Ru2Rh (space group P-6m2) was studied in HSEsol, where its mean density of states in a window of roughly ±0.2 eV centred on EF equals 0.673 states/eV per atom.
Within LDA, rhombohedral CsIrSe2 (space group R3m) (remark: doubtful: it includes the strain energy of another functional's geometry) is found to have a formation enthalpy of -0.63 eV atom⁻¹.
Within PET-OMat-S (machine-learned potential), monoclinic Y2Sc2Se3S (space group Pm) (-2% isotropic strain within the (001) plane) is found to have an E_strained − E_unstrained of 6.852 meV per atom and a half-trace of the in-plane stress tensor (compression negative) of -2.491 GPa.
Within r²SCAN, tetragonal Mg3BN3 (space group P4/mmm) (initial space group P4/mmm) is found to have a theoretical band gap of 0.66 eV.
Within PBEsol, tetragonal MgScCu (space group I4mm) is found to have a bulk resistivity at room temperature of 19.0 micro-ohm cm.
Within r²SCAN, tetragonal K3Mg2F7 (space group I4/mmm) is found to have an effective mass of electrons of 0.61 m_0.
tetragonal PdB (space group P4/nmm) was studied in HSE06, where its atomic volume equals 11.0 Å^3/atom.
tetragonal SnGe3 (space group P-4m2) (+1% isotropic strain within the (001) plane) was studied in MN15-L, where its mean density of states in a window of roughly ±0.2 eV centred on EF equals 0.021 states/eV per atom.
monoclinic HfTaNbSi6 (space group P2) was studied in HSE06, where its formation enthalpy equals -0.56 eV atom⁻¹.
Within PET-MAD-S 1.6 (machine-learned potential), Hf3Mo (space group Immm) (on the lattice of Ti3Mo) is found to have a frequency of the lowest Γ-point optical mode (negative values denote imaginary frequencies) of 87.48 cm⁻¹.
Y6In2GaP3 (space group C2/m) (+0.5% biaxial strain in the (010) plane) was studied in r²SCAN, where its atomic volume equals 25.9 Å^3/atom.
Within PBEsol, rhombohedral LaPdAl4Ge2 (space group R-3m) is found to have a formation enthalpy of -0.58 eV atom⁻¹.
Within HSE12s, triclinic Li2InScSe3S (space group P1) is found to have a theoretical minimum vertical band gap of 3.556 eV.
Within HSE06, zinc-blende ZnS (space group F-43m) (+1% biaxial strain in the (111) plane, other dimensions held) is found to have a theoretical minimum vertical band gap of 3.263 eV. When unstrained ZnS (zincblende, F-43m) is measured, the band gap is 3.7 eV (300 K).
rhombohedral Hf2IrCo3 (space group R-3m) was studied in r²SCAN+rVV10, where its mean density of states in a window of roughly ±0.2 eV centred on EF equals 0.681 states/eV per atom, its spin polarization ratio near the Fermi energy equals -40.49 % and its maximum local spin moment equals 1.615 μB.
Within MACE-MPA-0 (machine-learned potential), hexagonal Ta4NbVN6 (space group P-6) (remark: without LO-TO splitting) is found to have a highest Γ-point phonon frequency of 522 cm⁻¹.